Calculated properties

[DFT (PBEsol)] MgZrTiO5 [Amm2]: incompressibility = 159 GPa
[DFT (PBE)] In2GaAl2P5 [Cm, #8], Mg substitutional on In (site 2 of 2), 1 out of 6: lattice parameter a = 13.30 angstrom, unit cell dimension b = 3.979 angstrom, c lattice constant = 9.848 angstrom, average of the 4 shortest interatomic distances from the doping site = 2.518 angstrom, relative change in volume per atom = -0.513 %
[BLYP] MnCoSi [Pnma]: calculated energy band gap = 0.00 eV
[DFT (PBEsol)] VTaC2 [I41/amd]: lattice parameter a = 4.316 angstrom, c lattice constant = 8.581 angstrom
[PBE+D3(BJ)] Hf2TiSnS8 [Pm, #6]: mean atomic volume = 21.1 Å^3/atom
[DFT (PBE)] In6AlP2As5 [P1]: calculated width of the largest electronic gap close to EF = 0.224 eV, calculated highest occupied to lowest unoccupied eigenvalue gap = 0.224 eV
[r2SCAN meta-GGA] In2SbI [P63mc, #186], two-dimensional structure, 3 layers thick (remark: doubtful): valence band maximum below the vacuum level = 3.84 eV
[PBE+D3(BJ)] Hf4ZrTi3S16 [P-3m1, #164] (remark: doubtful: the cell and its end members may not have kept one structure): enthalpy of mixing ΔH_mix from the P-3m1 end members HfZrS4 and HfTiS4 = 1.759 meV per atom
[HSE06@PBE] Zn2SeS [P-4m2, #115]: calculated width of the largest electronic gap close to EF = 2.671 eV, calculated highest occupied to lowest unoccupied eigenvalue gap = 2.671 eV
[PET-OMat-S+D3(BJ) (machine-learned potential)] Sb4Se3Te3 [Pm, #6]: incompressibility = 27 GPa
[DFT (PBEsol)] Sc2InCu3O6 [C2/m]: density = 5.230 g cm⁻³, avg. NN distance rNN = 1.899 angstrom, lattice parameter a = 5.618 angstrom, unit cell dimension b = 9.736 angstrom, c lattice constant = 6.000 angstrom, lattice parameter β (conventional cell) = 108.1 degrees
[r2SCAN meta-GGA] zinc-blende InP [F-43m]: calculated lowest direct band-gap energy E_dir = 1.144 eV [observed: band gap = 1.35 eV (cubic (-43m))]
[r2SCAN+D4] magnesia [P42/mnm, #136], (100) surface, film thickness 11.1 Å: valence band maximum below the vacuum level = 5.75 eV [observed: MgO (rock-salt, Fm-3m): ionisation energy = 6.7 eV ((100) face)]
[DFT (PBE)] MnZn4Se5 [Cm, #8]: maximum spin magnetic moment on a single atom = 4.204 Bohr magnetons
[r2SCAN meta-GGA] Sn2GeSi [P3m1, #156], As substitutional on Si (next to 4 Sn), 1 out of 8: substitution energy = 0.04 eV
[DFT (PBE)] argentous oxide [P42/nnm, #134], Pt substitutional on Ag, -0.8% biaxial strain in the (001) plane, 1/16 doping (remark: doubtful: it relaxed to a cell whose proportions differ from the given one's by over 8%): substitution energy = 0.85 eV
[DFT (PBE)] ScGa2AlN4 [P3m1, #156], neutral Ga vacancy (site 1 of 2), vs. pure elements, 32 atoms/cell (remark: doubtful): E_form = 6.61 eV
[PBE+D3] MgCdSe2O8 [C2/m, #12] (remark: doubtful: it includes the strain energy of another functional's geometry): enthalpy of mixing ΔH_mix from the Cmcm end members MgSeO4 and CdSeO4 = -4.537 meV per atom
[DFT (PBEsol)] Ti2CrN3 [P-3m1], (10-10) surface, 10.3 Å film: avg. NN distance rNN = 1.957 angstrom, separation of the film's two opposite outermost atomic planes = 9.195 angstrom, minimum nearest-neighbour distance = 1.770 angstrom
[vdW-DF-cx] Na2CoGaO4 [C2/m, #12], (010) surface, film thickness 5.9 Å: valence band maximum below the vacuum level = 3.32 eV
[DFT (PBE)] C54 titanium digermanide [Fddd, #70], (010) surface, film thickness 10.8 Å: average DOS within approximately ±0.2 eV of the Fermi level = 0.544 states/eV per atom
[DFT (PBE)] Ca2InN [Cmcm, #63]: formation energy per atom = -0.69 eV/atom
[AM05] ε-tantalum mononitride [P-62m, #189], (10-10) surface, film thickness 12.0 Å (remark: doubtful: it includes the strain energy of another functional's geometry): surface energy γ = 3.09 J/m²
[DFT (PBE)] TaWMo [Fmm2, #42], (010) surface, film thickness 6.9 Å: surface energy γ = 2.90 J/m²